First-principles data

Q: What does DFT-r2SCAN give for TiHfSbP [P6̄m2, #187]?
A: The cell volume per atom is 19.3 Å3/atom.